Calculated properties

[scalar-relativistic LDA] Mg–Xe pair (neutral atoms, isolated), lowest state found, referenced to the free atoms (remark: not checked against measurements): interaction energy (0.5 Å apart) = 1225.6 eV, interaction energy (0.6 Å apart) = 728.0 eV, interaction energy (0.7 Å apart) = 450.9 eV, interaction energy (0.8 Å apart) = 280.4 eV, interaction energy (0.9 Å apart) = 179.1 eV, interaction energy (1 Å apart) = 119.1 eV
[DFT (r2SCAN)] Ti at the Mo/SiO2 coincidence phase boundary, (110) plane of Mo against the O-terminated (0001) plane of α-quartz SiO2, substitutional on Mo (0.8 Å from the interface plane, one solute per 1.19 nm²), 17:6 commensurate cells, misorientation 4.7°, SiO2 strains -0.9% and -4.3% (remark: not checked against measurements; an idealized interface, with no sites tried inside the SiO2; the partner has distorted): segregation energy from a substitutional site in bulk Mo (negative if bound) = -0.87 eV
[a collision-limit estimate on CCSD(T)//PBE0-D3(BJ)] the gas-phase reaction YEtCl2 → YCl2 + Et (remark: not checked against measurements): log10 of an upper bound on the high-pressure rate constant in s⁻¹ (200 °C) = -11.3, log10 of an upper bound on the high-pressure rate constant in s⁻¹ (300 °C) = -6.0, log10 of an upper bound on the high-pressure rate constant in s⁻¹ (400 °C) = -2.3
[r²SCAN with half a core hole] amorphous Ga2O3 (a-Ga2O3), O atom (of a hydroxyl; neighbours Ga at 1.86 Å (which has 4 O), Ga at 1.96 Å (5 O); H at 0.994 Å; 0.99 Å from the defect) at interstitial H (charge +1; as a hydroxyl; nearest metals Ga at 2.4 Å, Ga at 2.5 Å, Ga at 2.6 Å, Ga at 2.7 Å and Ga at 3.2 Å), 1 eV broadening, energies calibrated against the measured ZnO peak (remark: such values missed their lab check; a learned potential made the glass): onset of the O K-edge absorption (where the cross-section reaches 0.25 Mb) = 534.50 eV, centroid of the O K-edge absorption (over 528 to 548 eV) = 540.54 eV, peak energy of the O K-edge absorption (1st of 2 peaks) = 536.4 eV, peak energy of the O K-edge absorption (2nd of 2 peaks) = 540.8 eV